crystal  symmetry  method  volume per atom [Å³ per atom]
Bi$_{6}$Pt$_{4}$Sr  C2/c, No. 15  MACE-MPA-0 (machine-learned potential)  28.0
GaAlSe$_{2}$Te  R3m, No. 160  rev-vdW-DF2  25.3